Simulation summary

(101)-oriented alpha-cristobalite SiO2 with 4.9 Q3 Si-OH surface sites per nm², band of the O-H stretch of weakly hydrogen-bonded OH bonded to Si (the higher in wavenumber of 2 such; 2 modes per cell) at the reacting site before the step Ru(chd)(CO)3 → Ru(chd)(CO)2* + CO (chd = 1,3-cyclohexadiene), simulation cell of 1.6 nm² by rev-vdW-DF2 -> mean length of the bonds involved in the stretch 0.976 angstrom